Calculations on EuMgRuH6 [F-43m] with HSE06 hybrid DFT yield a calculated band gap Eg of 1.6 eV.